Simulation summary

* intermetallic TiTaPd6 (No. 123): r2SCAN volume 15.1 Å^3/atom